half-Heusler TaPtGa / PBEsol / electron effective mass: 0.19 m_0
SrLaAgSSe$_2$ (Cmcm, no. 63) / vdW-DF-C09 / electron effective mass: 0.77 m_0